r²SCAN run on L12 AlPt3, gallium-for-aluminum substitution, 1 in 8 finished: substitution energy = 1.02 eV
GW (G₀W₀@r2SCAN) run on calcium strontium orthosilicate (space group P21/m), antimony-for-silicon substitution, 1 in 4 (remark: doubtful) finished: calculated widest gap near the Fermi level = 2.876 eV
DD-r2SCANH run on ordered Ag2S0.5Se0.5 (space group P4mm), mercury-for-silver substitution, 1 in 16 finished: calculated widest gap near the Fermi level = 0.632 eV, calculated gap between filled and empty levels = 0.632 eV, net spin moment of the cell = 0.996 μB, largest spin moment on one atom = 0.202 μB
GGA-PBEsol run on La3Pt3Ge (space group P-1) (remark: doubtful: it relaxed to a cell whose proportions differ from the given one's by over 8%) finished: volume = 23.1 Å³ per atom
GGA-PBEsol run on ordered PbS0.5Te0.5 (space group C2/m) (remark: doubtful: it relaxed to a cell whose proportions differ from the given one's by over 8%) finished: volume = 29.3 Å³ per atom
r²SCAN run on NiP2 (space group Pnnm), Ag substituting for Ni, 12.5% Ag finished: density of states within about 0.4 eV of the Fermi level = 0.281 states/eV per atom
GGA-PBEsol run on Cl6Cs2FeLi (space group Fm-3m) (remark: not the ground state) finished: Poisson's ratio (Hill average) = 0.272, longitudinal speed of sound in a polycrystal = 3.465 km/s, transverse speed of sound in a polycrystal = 1.940 km/s, elastic Debye temperature = 219.9 K
HSE06 run on Al2GeTe (space group I-42d), (110) face, 6.3 Å film finished: electron affinity = 4.79 eV